Computed values

GFN1-xTB (tight binding) gives Pb5Se2Te3 (C2/m) (+1% biaxial strain in the (001) plane) a strain energy Es of 3.304 meV/atom and a mean in-plane stress σ∥ (positive = tensile) of 1.832 GPa.

SevenNet-l3i5+D3(BJ) (machine-learned potential) predicts that chalcopyrite AgAlTe2 (biaxially strained by +0.75% in the (001) plane) has a strain energy Es of 0.338 meV/atom and a mean in-plane stress σ∥ (positive = tensile) of 0.239 GPa.